Simulation summary

cubic ordered Ba0.5Sr0.25Ca0.25 (F-43m) / DFT-PBEsol / density of states N(E) averaged over approximately EF ± 0.4 eV 1.408 states/eV per atom
monoclinic CuInW2O8 (P2), V(W)[0] defect (site 2 of 2), 24-atom cell, from the pure elements / r²SCAN+rVV10 / ΔEf 12.66 eV
orthorhombic HfCrSi (Pnma) / DFT-HSE06 / calculated band-gap energy 0.00 eV
hexagonal Tl3SeI (P6_3/mmc), V(I)[0] defect, 30-atom cell / DFT-r2SCAN / average displacement of first-nearest-neighbor atoms away from the defect site 0.092 Å / maximum atomic displacement in the host lattice 0.120 Å
hexagonal Mo4GaGeC2 (P-6m2) / DFT-r2SCAN / unit cell dimension a 3.104 Å / lattice constant c 12.74 Å
tetragonal Ni4Al (001) surface (I4/m), 5.3 Å film / HISS / E_vac − EF 4.69 eV
orthorhombic ZrSnSe4 (Pmn2_1), free-standing 2D crystal, 2 layers / r²SCAN+D3(BJ) / E_vac − EF 6.15 eV
rhombohedral ordered Si0.5Ge0.25Sn0.25 (R-3m), P(Si) defect (next to 1 Si and 3 Sn), 1 in 16 / MS-B86bl / density of states N(E) averaged over approximately EF ± 0.4 eV 0.180 states/eV per atom
BaSr2In3, film with its surfaces parallel to the (101) planes, about 8 Å thick ({310} on the underlying cubic axes), with Tl for the outermost In / DFT-HSE06 / density of states N(E) averaged over approximately EF ± 0.2 eV 0.530 states/eV per atom
monoclinic AgBO2 (001) surface (C2/c), 5.7 Å film / GW (G₀W₀@r²SCAN) / calculated minimum direct band gap 5.559 eV
tetragonal Ga2Se5 (I4/m), Zn(Ga) defect, 1 in 8 / DFT-HSE06 / calculated max. energy gap near EF 2.376 eV / calculated HOMO-LUMO energy gap ΔEHL 0.000 eV
monoclinic Ca6Zn5Ga (C2/m), Cd(Zn) defect (site 2 of 3), 1 in 15 / PET-OMAD-S (machine-learned potential) / substitutional energy -0.22 eV
trigonal Zr2Ti3NbN6 (P3m1), Sn(Zr) defect (site 1 of 2), 1 in 8 / r²SCAN-L / density of states N(E) averaged over approximately EF ± 0.4 eV 0.406 states/eV per atom
hexagonal SrZn3Ga2 (P6/mmm), O(i)[0] defect, 36-atom cell / DFT-r2SCAN / maximum atomic displacement in the host lattice 0.282 Å
monoclinic YGa3 (C2/m), He(i)[0] defect, 36-atom cell, Y-rich / DFT-PBEsol / ΔEf 2.65 eV
orthorhombic YSO (110) surface (Cmce), 10.2 Å film / MACE-MPA-0 (machine-learned potential) / E_surf 0.95 J m-2
Sc4InGaN2 (P-6m2), S substituting for N, 1 in 8 / DFT (LDA) / density of states N(E) averaged over approximately EF ± 0.4 eV 0.513 states/eV per atom
Sr2Pt2In (C2/c), (100) surface, 5.0 Å film / DFT-HSE06 (remark: doubtful) / density of states N(E) averaged over approximately EF ± 0.2 eV 0.502 states/eV per atom
rhombohedral HfTa2Nb2C5 (R-3m), Ti(Ta) defect, 1 in 8 / DFT-r2SCAN / unit cell dimension a 3.182 Å / lattice constant c 38.92 Å / mean dopant-site bond length (CN = 6) 2.221 Å / change in average atomic volume -0.387 %
tetragonal CrMn5Fe2 (I4/mmm) / r²SCAN+rVV10 (remark: doubtful) / spin polarisation of the electronic states near the Fermi level -33.87 % / max. atomic spin moment ms 3.524 μB
monoclinic SbAs2Se6 (C2/c) / HSEsol / calculated band-gap energy 0.00 eV
orthorhombic Ti3Pt3Ge2Si (Imm2) / DFT-HSE06 (remark: doubtful) / electron effective mass m* 0.56 m0
cubic HfZrRuRh (F-43m) / optB88-vdW / density of states N(E) averaged over approximately EF ± 0.2 eV 0.752 states/eV per atom
cubic LaTa4O12 (Im-3m), Sb(Ta) defect, 1 in 8 / PET-OMat-S (machine-learned potential) / substitutional energy 5.62 eV
rhombohedral VTe2H (R3m), Ti(V) defect, 1 in 13 / HSE06+D3(BJ) (remark: doubtful: it includes the strain energy of another functional's geometry) / substitutional energy -0.60 eV
tetragonal LaPt3Sb (I4mm) / DFT-r2SCAN / cell volume per atom 21.0 Å3/atom
hexagonal TiZnGa (P6_3/mmc) / DFT-PBEsol / elastic constant C33 207.6 GPa / elastic constant C44 95.99 GPa / Hill-averaged Poisson ratio 0.219 / longitudinal sound speed in the polycrystalline material 5.931 km/s / transverse acoustic velocity vT in polycrystalline form 3.559 km/s / θD^el 477.3 K
tetragonal LaIr4B4 (P4_2/n) / DFT-r2SCAN / density of states N(E) averaged over approximately EF ± 0.4 eV 0.307 states/eV per atom
rhombohedral Ni4Zn (R-3m), V(Zn)[0] defect, 35-atom cell / DFT-r2SCAN / density of states N(E) averaged over approximately EF ± 0.4 eV 1.035 states/eV per atom / spin polarisation of the electronic states near the Fermi level -65.35 % / total spin magnetic moment of the cell 17.38 μB / max. atomic spin moment ms 0.801 μB
cubic Hf4Ru7Si6 (Im-3m), V(Hf)[0] defect, 34-atom cell / LAK / density of states N(E) averaged over approximately EF ± 0.4 eV 0.614 states/eV per atom
monoclinic Mg6ZnHg3S2Te8 (Cm) / DFT-PBEsol / formation energy from the elements -0.59 eV atom⁻¹
211 MAX phase Nb2AlC, Pb(Al) defect, 1 in 8 / DFT-HSE06 / density of states N(E) averaged over approximately EF ± 0.4 eV 0.301 states/eV per atom